Computed values

[PBEsol+SOC] YNiGe in P63/mmc, on the lattice of LaNiGe: net moment = 0.00 μB per atom
[AM05] In3Ni4Y2 in P-3m1 (remark: doubtful: it includes the strain energy of another functional's geometry): energy of formation = -0.34 eV per atom
[PBEsol] SmRuGe in P4/nmm, on the lattice of SmFeGe: mean distance to the nearest neighbour = 2.641 Å, mean distance from the Ru site to its 4 nearest neighbours = 2.450 Å
[r2SCAN] W3Ti5CN3 in Imm2, at 8 GPa: volume = 12.1 Å³ per atom
[r2SCAN] hexalithium uranate (Li6UO6) in R-3m, +3% uniaxial strain along [1-100], other dimensions held (remark: without LO-TO splitting): top optical phonon = 706 cm⁻¹
[r2SCAN] PbCs2Te2 in Ibam, +2.4% biaxial strain in the (001) plane, other dimensions held: energy relative to the unstrained cell = 5.165 meV/atom, mean in-plane stress, positive in tension = 0.657 GPa
[r2SCAN] GeRhF6 in R-3: density of states within about 0.2 eV of the Fermi level = 0.384 states/eV per atom, spin polarisation near the Fermi level = 100 %, largest spin moment on one atom = 0.848 μB
[MS-PBEl] Al3InN3P in Cm: energy of formation = -0.58 eV per atom
[SevenNet-0 (machine-learned potential)] SnHgAg2S3Se in Pc: energy relative to the Cm order = 61.23 meV/atom
[HSE06] HgBa5 in C2/m: bulk modulus = 10 GPa
[PET-OMat-S (machine-learned potential)] CeFeSi in P4/nmm, +2.25% biaxial strain in the (001) plane, other dimensions held: energy relative to the unstrained cell = 12.18 meV/atom, mean in-plane stress, positive in tension = 4.527 GPa
[PET-OMat-S (machine-learned potential)] In4Cu4AgNi3 in P3m1: elastic constant C11 = 165.8 GPa, elastic constant C12 = 100.8 GPa, elastic constant C13 = 70.06 GPa, elastic constant C33 = 128.9 GPa, elastic constant C44 = 9.61 GPa
[PET-OMat-S (machine-learned potential)] AgTl5 in I4/mcm: energy of formation = 0.05 eV per atom
[PBEsol] BaVNiP2 in I-4m2, -1% biaxial strain in the (001) plane: energy relative to the unstrained cell = 2.005 meV/atom, mean in-plane stress, positive in tension = -1.593 GPa
[r2SCAN] GaAlIn2Sc8 in Imm2: longest distance from Al to its first shell of neighbours = 3.194 Å
[PBEsol] PtCo6Rh in P-6m2: energy of formation = -0.03 eV per atom
[MACE-MPA-0 (machine-learned potential)] NiCo2HfSi5 in P3m1: lowest optical phonon at the zone centre (negative if imaginary) = 68.71 cm⁻¹
[HSE06] Sc2S3 in Fddd (remark: doubtful): mean electron mass = 0.45 electron masses
[r2SCAN] SnCd2PbS4 in Pmmm: volume = 22.9 Å³ per atom
[r2SCAN] Ge3Si4C5 in P3m1: calculated band gap = 0.00 eV
[MS1] SnZrSe2Te2 in Cm, -1.2% biaxial strain in the (100) plane: density of states within about 0.2 eV of the Fermi level = 0.244 states/eV per atom
[PBEsol] Cd2BeSSe2 in Imm2 (remark: doubtful): mean electronic relative permittivity = 7.013, long-wavelength refractive index (mean over directions) = 2.648
[HSE06+D3] C6H6S6 in P21/c, +1.6% uniaxial strain along [010]: calculated band gap = 3.55 eV
[r2SCAN+D3(BJ)-ATM] Sc4CSeS2 in Cccm: volume = 17.1 Å³ per atom
[r2SCAN] ZnAg2Pt6 in Fmmm, +3.6% biaxial strain in the (001) plane: lattice constant a = 4.047 Å, lattice constant b = 12.20 Å, lattice constant c = 11.47 Å, density = 17.03 g/cm³, mean distance to the nearest neighbour = 2.754 Å, shortest distance from Ag to its first shell of neighbours = 2.774 Å
[PBEsol] CdB2O4 in I4/m: mean electron mass = 0.58 electron masses
[r2SCAN] AlNiLa in P-62m, +2.4% biaxial strain in the (0001) plane, other dimensions held: mean distance to the nearest neighbour = 2.806 Å, shortest distance from La to its first shell of neighbours = 2.994 Å, longest distance from La to its first shell of neighbours = 3.773 Å
[PBEsol] Co7GeSi6 in P4/mmm: energy of formation = -0.48 eV per atom
[r2SCAN] NiPdRu2SiGe3 in Pm (remark: doubtful: a label or description may not fit the structure that was computed): energy relative to the Cm order = -1.005 meV/atom
[PBEsol+D3] Cs3SO4F in P-43m: mean electron mass = 0.45 electron masses
[r2SCAN] Ga2Ca3O6 in I4/mmm: energy of formation = -2.71 eV per atom
[MACE-MPA-0 (machine-learned potential)] PbInAlMgO6 in R3: volume = 11.7 Å³ per atom